DFT results

a lone Co adatom on the Mo-alloyed Cu(111) surface, with Mo in 25% of top-layer sites was studied in r2SCAN+rVV10 (remark: this method missed its lab check on metal adatoms; functionals disagree on its spin; the added element's arrangement is assumed), where its adsorption energy from the free atom (negative if bound) equals -3.447 eV.

a single N adatom on the Ir(110) surface was studied in RPBE (remark: not checked against measurements), where its adsorption energy from the free atom (negative if bound) equals -5.432 eV.